Computed values

[TASK on r2SCAN geometries] beryllium-doped GaAlAs₂ (P-4m2) containing 3.4×10²⁰ cm⁻³ of substitutional Be_Al (3.12% of that sublattice), neutral dopants arranged periodically in an ordered alloy, fixed undoped r2SCAN cell, without spin-orbit interaction (remark: the same calculation in HSE06 missed its lab check): optical effective mass of the holes = 0.469 m_e, unscreened plasma energy = 1.00 eV